{"compound": "MnNa2Ge2Se6", "space_group": "I4/mcm", "method": "PBE+U", "theoretical least direct gap [eV]": 1.62}